DFT results

PBEsol on rescaled r2SCAN geometries predicts that the substitutional-interstitial Ta-B pair (Ta on the Cu site) in copper (Cu) [Fm-3m] (108-site supercell) (remark: not checked against measurements; the lone B has another site of nearly the same energy) has a binding energy (of the most stable configuration found, positive if they attract) of 0.411 eV.